Computed values

rSCAN gives LiHfPtGa intermetallic (F-43m) an energy of formation of -0.90 eV per atom.